- Cu₃Au in Pmm2, orthorhombic: OFR2 reflectance at 589 nm 68.34 %, refractive index at 589 nm 1.642, extinction coefficient at 589 nm 3.711, refractive index at 193 nm 1.233, extinction coefficient at 193 nm 1.422
- TiNb3Se8 in P-3m1: rev-vdW-DF2 reflectance at 589 nm 27.01 %, refractive index at 589 nm 2.319, extinction coefficient at 589 nm 1.301, refractive index at 193 nm 1.622, extinction coefficient at 193 nm 1.785
- CsICl₆ in R3̄, rhombohedral, -4.5% biaxial strain in the (0001) plane: DFT (PBEsol) (remark: doubtful: two programs disagree under PBEsol) reflectance at 589 nm 26.52 %
- Hg₅MgSeTe₅ in P3m1, trigonal, -2.25% uniaxial strain along [1-100]: DFT (PBEsol) (remark: doubtful: the k-mesh, or the interpolation on it, may be too coarse) reflectance at 589 nm 37.54 %, refractive index at 589 nm 3.252, extinction coefficient at 589 nm 1.657